Compound & Symmetry & Case & Method & Result \\
\hline
orthorhombic Zr$_2$TiPt$_4$Si$_4$ (zirconium titanium platinum silicide) & Immm, orthorhombic & uniaxial [010] strain of +2.4%, laterally clamped & r²SCAN & mean NN distance 2.511 Å; smallest first-neighbour distance of silicon 2.366 Å; longest Si–X distance (X = first-shell neighbor) 2.988 Å \\
BC2V6 & R-3 & +1% biaxial strain in the (0001) plane, other dimensions held & r²SCAN & mean NN distance 2.043 Å; smallest first-neighbour distance of boron 2.083 Å; longest B–X distance (X = first-shell neighbor) 2.083 Å \\
tetragonal Ba$_4$Hf$_3$S$_{10}$ (barium hafnium sulfide) & I4/mmm, tetragonal & shear strain of +1.2% between the [100] and [001] directions & r²SCAN & mean NN distance 2.676 Å; smallest first-neighbour distance of barium 3.120 Å; longest Ba–X distance (X = first-shell neighbor) 3.574 Å \\
tetragonal GaAl$_4$As$_2$Sb$_3$ & I$\bar{4}$m2, tetragonal & (001) in-plane biaxial strain of -1.5%, no out-of-plane cell relaxation & HSE06 & mean NN distance 2.548 Å; smallest first-neighbour distance of arsenic 2.478 Å; longest As–X distance (X = first-shell neighbor) 2.487 Å \\
kyanite (Al$_2$SiO$_5$) & - & uniaxial [010] strain of +3%, laterally clamped & HSE06 & mean NN distance 1.721 Å; smallest first-neighbour distance of aluminum 1.819 Å; longest Al–X distance (X = first-shell neighbor) 2.031 Å \\
NbVTi2O8 & C222, No. 21 & in the NbWTi2O8 lattice & r²SCAN & mean NN distance 1.940 Å; mean distance d$_{avg}$ of the 6 nearest atoms from the V site 1.989 Å \\
tetragonal Hf$_2$PdAs$_4$ (hafnium palladium arsenide) & P$\bar{4}$m2, tetragonal & shear strain of +0.75% between the [110] and [001] directions & r²SCAN & mean NN distance 2.612 Å; smallest first-neighbour distance of palladium 2.465 Å; longest Pd–X distance (X = first-shell neighbor) 2.469 Å \\
Pb4MgSeTe4 & I4/mmm & on the lattice of Pb4CdSeTe4 & r²SCAN & mean NN distance 2.987 Å; mean distance d$_{avg}$ of the 6 nearest atoms from the Mg site 3.107 Å \\
Ti4IrNi3 & R-3m & +1.6% biaxial strain in the (0001) plane, other dimensions held & r²SCAN & mean NN distance 2.582 Å; smallest first-neighbour distance of iridium 2.678 Å; longest Ir–X distance (X = first-shell neighbor) 2.969 Å \\
tetragonal Ta$_4$V$_5$ intermetallic & I4/mmm, tetragonal & in the Ta$_4$Nb$_5$ lattice & r²SCAN & mean NN distance 2.775 Å; mean distance d$_{avg}$ of the 8 nearest atoms from the V site 2.826 Å \\
cubic Cd$_3$SbCl$_3$ & Pm$\bar{3}$m, cubic & in the Cd$_3$SbBr$_3$ lattice & r²SCAN & mean NN distance 2.922 Å; mean distance d$_{avg}$ of the 4 nearest atoms from the Cl site 2.922 Å \\
monoclinic Ti$_2$NbCrC$_3$ (titanium niobium chromium carbide) & Cm, monoclinic & in the Ti$_2$TaNbC$_3$ lattice & PBEsol & mean NN distance 2.077 Å; mean distance d$_{avg}$ of the 4 nearest atoms from the Cr site 2.050 Å \\
cubic ZrCu$_4$Cd intermetallic & F$\bar{4}$3m, cubic & in the ZrCu$_4$Zn lattice & r²SCAN & mean NN distance 2.569 Å; mean distance d$_{avg}$ of the 16 nearest atoms from the Cd site 2.883 Å \\
rhombohedral ScCuAl$_4$Ge$_2$ (scandium copper aluminum germanide) & R$\bar{3}$m, rhombohedral & shear strain of +3.6% between the [0001] and [11$\bar{2}$0] directions & r²SCAN & mean NN distance 2.504 Å; smallest first-neighbour distance of aluminum 2.435 Å; longest Al–X distance (X = first-shell neighbor) 2.966 Å \\
orthorhombic MnPb$_4$ intermetallic & Fmmm, orthorhombic & in the MnSn$_4$ lattice & PBEsol & mean NN distance 2.717 Å; mean distance d$_{avg}$ of the 8 nearest atoms from the Pb site 3.002 Å \\
trigonal Ga$_3$AlPAs$_3$ & P3m1, trigonal & (10$\bar{1}$0) in-plane biaxial strain of +2%, no out-of-plane cell relaxation & r²SCAN & mean NN distance 2.441 Å; smallest first-neighbour distance of phosphorus 2.411 Å; longest P–X distance (X = first-shell neighbor) 2.441 Å \\